Computed values

HSE06 ΔSCF gives a Ge atom (bonded to 4 O at 1.71 to 1.91 Å; 3.2 Å from the defect's centre; 3.2 Å into the amorphous GeO2 from the interface) at an O vacancy (charge 0; 4.9 Å into the amorphous GeO2 from the interface) in a stack of GeO<sub>2</sub>/Ge(001) (remark: atoms' shifts narrowly missed their lab check; one small model of the interface; atoms move off their sites; includes this model's interface dipole; not converged with the cell's size) a Ge 2p CLS vs. the average BE inside defect-free Ge of 2.72 eV.